Computed values

BaGa3Al intermetallic (I4mm) by PET-OMAD-S (machine-learned potential) => ΔEf -0.40 eV atom⁻¹
KInSi2O6 (C2/c) by DFT (PBEsol) => ΔEf -2.45 eV atom⁻¹
La2LuZr3Ga4 intermetallic (C222) by OFR2 (remark: doubtful: it includes the strain energy of another functional's geometry) => ΔEf -0.46 eV atom⁻¹
La2Co4B2SiGe (Amm2) by HSE06 hybrid DFT => ΔEf -0.32 eV atom⁻¹
GeSiC2 (R3m) by PET-OMAD-S (machine-learned potential) => ΔEf 0.06 eV atom⁻¹
AuPd2In3 intermetallic (P4/mmm) by r2SCAN+SOC => ΔEf -0.41 eV atom⁻¹
Lu5TlWO12 (P1) by r2SCAN+D3(BJ) (remark: doubtful: it includes the strain energy of another functional's geometry) => ΔEf -3.22 eV atom⁻¹
dihafnium sulfide (P-3m1) by optB88-vdW => ΔEf -1.12 eV atom⁻¹
yttrium scandium indium nitride YSc2InN4 (Pmmm) by PET-OMat-S (machine-learned potential) => ΔEf -1.30 eV atom⁻¹
C5P4 (R3c) by rVV10 => ΔEf 1.02 eV atom⁻¹
Zr2InAl intermetallic (Cmmm) by PET-OMAD-S (machine-learned potential) => ΔEf -0.41 eV atom⁻¹
tantalum niobium gallium boride TaNb3Ga2B2 (Cm) by r2SCAN meta-GGA => ΔEf -0.51 eV atom⁻¹